Simulation summary

According to ωB97M-V//ωB97X-D3(BJ), gaseous CoMe(CO)2 (name: dicarbonyl(methyl)cobalt) has a multiplicity of the most stable spin state of 3.

According to binary-encounter-Bethe (BEB) theory on Hartree-Fock orbitals with an ωB97M-V threshold, gaseous PCl2(SMe) (name: dichloro(methanethiolato)phosphine) (remark: not checked against measurements) has a peak value of the total electron ionisation cross-section Q_ion of 15.7 Å² and an electron energy at the peak of the ionisation cross section of 68 eV.

According to rev-vdW-DF2//r2SCAN+rVV10, 3-hexyne adsorbed on Si(100)-(2×1), with one OH and one H on each dimer, and every OH on the same side of the row (coverage 0.85 per nm², reacted: 2 of its C on 1 Si, inserted into a surface bond, and in the surface 1 Si-Si bond opened) (remark: not checked against measurements; other products may be lower) has an E_ads for reactive adsorption from the gas phase (negative if exothermic) of -1.79 eV.

At the r2SCAN+rVV10 level, the reaction PhSH → SPh* + H* (by S-H scission, opening one of the surface's Si-N bonds; PhSH = benzenethiol) on amorphous Si3N4 with 4.3 NH2 and 4.3 NH per nm² (1.16 nm² cell) (remark: not checked against measurements; its edge-sharing tetrahedra may be unusually reactive; one patch of a glass that a learned potential made; the slab has a lower form) shows a reaction energy from the separated reactants to the adsorbed products, with the surface annealed of -0.73 eV.

At the HSE06-D3(BJ)//r2SCAN+rVV10 level, the etch reaction SrF2(s) + CH3OH(g) → SrF(OCH3)(g) + HF(g) of periodic bulk crystal of SrF2 in Fm-3m (remark: only r2SCAN+rVV10 has a lab check's verdict) shows a ΔE_rxn per atom removed (overall reaction) of 5.26 eV.

At the harmonic transition-state theory on RPBE//rev-vdW-DF2 level, the reaction Ti(CH3NCH2)(N(CH3)2)Cl2* → Ti(N(CH3)2)Cl2* + CH3NCH2* on N/Ti-terminated TiN(100) shows a log10(k1/s⁻¹), forward step, T = 200 °C of 1.5, a log10(k1/s⁻¹), forward step, T = 300 °C of 3.6, a log10(k1/s⁻¹), forward step, T = 400 °C of 5.2 and a log₁₀(k_−1/s⁻¹), reverse step, per site with θ = 1 for each reacting adsorbate, T = 300 °C of 9.7.

According to r2SCAN-D4//ωB97X-D3(BJ), gaseous Mo(PMe3) (name: (trimethylphosphine)molybdenum) (remark: not checked against measurements) has an anion VDE of 0.08 eV.

According to r2SCAN+rVV10, HfCp2Me2 adsorbed on bare α-MoO3(010) (coverage 0.77 per nm², intact) (remark: partly dissociated, with a bond stretched by over 18%; the gap nearly closes, so it's sensitive to the cell and method; at best metastable, as a reacted form is lower in r2SCAN+rVV10) has a distortion energy of the surface on adsorption of 3.07 eV, an adsorbate strain energy (distortion/interaction analysis) of 1.66 eV, an adsorbate-slab interaction energy, excluding deformation energies of -6.22 eV and a nonlocal dispersion contribution to the adsorption energy of -0.69 eV.

According to PBE0-D3(BJ)//ωB97X-D3(BJ), the gas-phase dissociation α-terpinene → C9H13 (SMILES C[CH]C1=CC=C(C)CC1) + CH3 (parent molecule: 1-isopropyl-4-methyl-1,3-cyclohexadiene) (remark: not checked against measurements) has a bond dissociation energy at 0 K of 2.65 eV.

According to ωB97M-V//ωB97X-D3(BJ), the gas-phase dissociation In(CH2Ph)Cl2 → InCl2 + CH2Ph (remark: not checked against measurements) has a bond dissociation energy at 0 K of 2.17 eV.

At the optB88-vdW//rev-vdW-DF2 level, HBr(ads) + O(ads) → OH(ads) + Br(ads) on Si-terminated tetragonal MoSi2(112) (remark: the same calculation in rev-vdW-DF2 missed its lab check; the surface itself rearranges; the top lies below the separated reactants or products) shows an E_act vs. separately adsorbed reactants of -0.03 eV.

At the HSE06 level, a vacancy of O next to a vacancy of Si in HfSiO4 in I41/amd (in its lowest form at each charge) (remark: not checked against measurements) shows a relaxation volume of the defect with charge -2, electron chemical potential at the VBM of 6.4 Å^3, an Ω_rel for q = -2 with EF at the conduction-band minimum of -1.5 Å^3, a dE_f/dε_∥ ((001) biaxial strain, tension positive, charge state -2, EF = E_VBM) of -101 meV/%, a strain derivative of the defect formation energy for uniaxial stress along [100] (tensile strain positive), charge state -2, EF at the VBM, minimum over defect orientations of -88 meV/% and an upper limit over orientations of the formation energy vs. tensile strain slope, uniaxial stress along [100], charge -2, Fermi energy at the valence band edge of -8 meV/%.

At the TASK level, V_O defect in the interface region of a-Al2O3 on a-InGaZnO4 (2.5 Å into the amorphous InGaZnO4 from interface 2) (remark: one site in one model; a metastable level in HSE06; the glass itself may hold the carrier; a nearby site is lower; a lower state of another sort isn't counted; a lower structure may be missing; the same calculation in HSE06 missed its lab check) shows a defect level (+2/+1) above EV of a-InGaZnO4 of 2.40 eV.

According to rev-vdW-DF2, the CH3O adsorbate layer on the mixed Si–Ti termination of C54 TiSi2(131) (axis convention a < b < c) (1.11 nm² cell) (remark: not checked against measurements) has a coverage-dependent average formation energy per adsorbate, θ = 0.9 nm⁻², relative to CH4, H2O and H2 in the gas phase of -0.66 eV, a coverage-dependent average formation energy per adsorbate, θ = 2.7 nm⁻², relative to CH4, H2O and H2 in the gas phase of -0.67 eV, a coverage-dependent average formation energy per adsorbate, θ = 5.4 nm⁻², relative to CH4, H2O and H2 in the gas phase of -0.32 eV, a coverage-dependent average formation energy per adsorbate, θ = 6.3 nm⁻², relative to CH4, H2O and H2 in the gas phase of -0.21 eV, a coverage-dependent average formation energy per adsorbate, θ = 9.0 nm⁻², relative to CH4, H2O and H2 in the gas phase of 0.01 eV and a coverage-dependent average formation energy per adsorbate, θ = 10.0 nm⁻², relative to CH4, H2O and H2 in the gas phase of 0.19 eV.

At the HSE06 ΔSCF on r2SCAN geometries level, a Zn atom (neighbours O at 1.90, 1.93 and 1.96 Å; H at 1.73 Å; nearest metal In at 3.04 Å; 1.73 Å from the defect) at interstitial H (charge -1; as H on metal; nearest metals Zn at 1.7 Å, In at 1.8 Å, In at 2.8 Å, Ga at 3.3 Å and Zn at 3.5 Å) in a-InGaZnO4 model prepared by cooling at 3 K/ps (remark: not checked against measurements; a learned potential made the glass; usually not the lowest form at this charge; without the cell's charged background, about 0.2 eV higher per unit of positive charge) shows a Zn 2p XPS binding energy shift vs. the mean over Zn atoms in the defect-free film of -0.09 eV.

According to PBEsol on HSE06 geometries, an oxygen–strontium divacancy (V_O–V_Sr) in tetragonal STO (charge +1, spin 1/2, on the O site with 4 Sr and 2 Ti at a mean 2.49 Å, about C1 symmetry, nucleus: Ti with 6 O at 1.80 to 2.30 Å, 2.3 Å from the atom with the most spin) (remark: this charge is never the stable one; some of the distortion may be the host's own) has a ⁴⁷Ti Fermi contact term a_iso of 0.80 MHz, an axial component of the ⁴⁷Ti hyperfine tensor, (A∥ − a_iso)/2 of -0.30 MHz, a nuclear quadrupole coupling constant CQ of ⁴⁷Ti of 22.0 MHz and a spin-up minus spin-down electron count in the atom's Voronoi cell of -0.005 electrons.

At the rev-vdW-DF2 level, Ni_Se in free-standing monolayer 2H-WSe2 shows a ground-state charge for electron chemical potential at midgap of 0.00 e.

At the LAK on r2SCAN geometries level, a Zn atom (neighbours O at 1.98, 1.98, 1.99 and 2.06 Å; nearest metal Zn at 2.86 Å; 1.88 Å from the defect) at an O vacancy (charge +1; the missing O was bonded to 2 Ga and 2 Zn; nearest metals Ga at 1.8 Å, Zn at 1.9 Å, Ga at 2.4 Å, Zn at 2.4 Å and Ga at 3.5 Å) in amorphous oxide with a metal composition of In:Ga:Zn = 1:3:6 (remark: not checked against measurements; a learned potential made the glass; the isotropic part lacks core polarization; this form is never the stable one in HSE06) shows a ⁶⁷Zn Fermi contact coupling constant of 2.3 MHz, a principal ⁶⁷Zn hyperfine coupling constant of smallest magnitude of -0.7 MHz, a ⁶⁷Zn hyperfine principal value (intermediate in magnitude) of 2.1 MHz and a zinc-67 principal hyperfine parameter A of largest magnitude of 5.4 MHz.

At the r2SCAN+rVV10 level, WCl5-adsorbed hydroxylated m-HfO2 (-111) surface, 2.3 bridging and 2.3 terminal OH groups/nm² (coverage 0.76 per nm², intact) (remark: not checked against measurements; at best metastable, as a reacted form is lower in r2SCAN+rVV10; a bond of the surface opens) shows a binding energy to the surface (negative if bound) of -3.23 eV.

According to r2SCAN, SnTa3S6 in P63/mcm (r2SCAN structure) has a ⟨vF⟩ of 4.30 ×10⁵ m/s.

According to detailed balance with unit sticking on rev-vdW-DF2, Si2H6 adsorbed at the Si-terminated (011) face of MnP-structured RhSi, with axes b < a < c (remark: this method missed its lab check on binding energies; some starts fell apart, so it may be short-lived) has a log10 of the desorption rate constant in s⁻¹ at 200 °C of 8.1, a log10 of the desorption rate constant in s⁻¹ at 300 °C of 9.7 and a log10 of the desorption rate constant in s⁻¹ at 400 °C of 10.8.

At the RPBE//r2SCAN+rVV10 level, the ligand transfer F* + SiCl2(CH3)2 → Cl* + SiFCl(CH3)2, which hands Cl to a top La atom (originally bonded to 9 F) on LaF3(0001) (1.33 nm² cell) (remark: not checked against measurements) shows an adsorption energy of the reactant in the initial state, negative when bound of 0.27 eV.

According to scalar-relativistic r2SCAN, an isolated pair of neutral Zn atoms (lowest electronic state found, relative to the separate atoms) (remark: not checked against measurements) has a two-body interaction energy at 0.6 Å separation of 773.1 eV, a two-body interaction energy at 0.7 Å separation of 454.7 eV, a two-body interaction energy at 0.8 Å separation of 271.1 eV, a two-body interaction energy at 0.9 Å separation of 166.0 eV, a two-body interaction energy at 1 Å separation of 101.5 eV and a two-body interaction energy at 1.1 Å separation of 62.49 eV.

According to r2SCAN+rVV10, orthorhombic (oIII, Pca2_1) HfO2 with 1.56% of its oxygen sites left vacant without charge compensation ((001) film at -2% biaxial strain, Hf32O63 cell, uniform polarization reversal with the polar and spacer layers swapping roles) has a volume per cation at the transition state of 32.19 Å^3 and a calculated Eg (at the transition state) of 2.0 eV.